DFT-r2SCAN gives the hafnium-vacancy pair (Hf_Al–V_La) in rhombohedral LaAlO₃ (lowest-energy configuration for each charge state) (remark: rough, as the host's stress is far from linear; not checked against measurements) a minimum principal component of the elastic dipole tensor, charge state -2, Fermi level at the valence band maximum (positive for expansion) of 11.9 eV, an intermediate principal value of the elastic dipole tensor (positive = expansive) for charge state -2, Fermi level at the VBM of 18.3 eV and an elastic dipole tensor, max. principal value (q = -2, EF at VBM, > 0 for expansion) of 20.1 eV.